First-principles data

Crystal  Case  Theory  Remark  Result
the aqueous cleavage of the Si-N bond of SiF3-NHSiH3 (a cluster model of silicon nitride) by water (helped by HF)  3 further explicit waters, etchant at 1 mol/L, associative path  ωB97M-V/C-PCM//B3LYP-D4  this method missed its lab check; the change with temperature is unreliable; another path, with a much lower barrier, may be taken instead; rough, as its top isn't a saddle; ωB97M-V's Si-N barriers are far below those from measured etch rates  lg(k/s⁻¹) per bond from Eyring theory at 80 °C and c(etchant) = 1 mol/L 6.1
dissociation of adsorbed AlH(CH3)2 into adsorbed Al(CH3)2 and H on the Al/Sc-terminated Al3Sc(111) surface  -  r2SCAN+rVV10//rev-vdW-DF2  the same calculation in rev-vdW-DF2 missed its lab check  intrinsic activation energy of the surface step, from the adsorbed reactant 0.00 eV; ETS − E(gas-phase reactant) -1.81 eV
monolayer α-In2Se3  at +1% biaxial strain, in a form with sixfold metals and the middle anion centred (AbCaB), on the polar form's lattice  HSE06 on r2SCAN+rVV10 geometries  not checked against measurements  energy difference ΔE with respect to the polar phase 242.04 meV per 5-atom cell
Ga-substituted wurtzite Al0.75Sc0.25N (16.7% cation-site substitution)  (0001) film at +2% biaxial strain, one quasi-random Al28Sc12Ga8N48 cell, single domain  DFT-r2SCAN  not checked against measurements  piezoelectric modulus e33 2.52 C m⁻²; piezoelectric modulus e31 -0.56 C m⁻²; piezoelectric modulus e15 -0.14 C m⁻²; clamped-film piezoelectric coefficient e31,f -1.93 C m⁻²